Calculated properties

formula, system, method, remark, "trap energy ET − EV for the 0/-1 transition, referenced to the Si valence band [eV]", distance of the (0/-1) trap level below EC of Si [eV], 0/-1 CTL referenced to the VBM of amorphous SiO2 [eV], "separation between the amorphous SiO2 conduction-band edge and the 0/-1 trap level, EC − Et [eV]"
a Si dangling bond (backed by three Si) near the interface of SiO2 on Si(001) under 1.5% biaxial tension, 0.9 Å into the Si from interface 2, HSE06, one site in one model; this method failed its lab check, 0.88, 0.00, 5.16, 2.31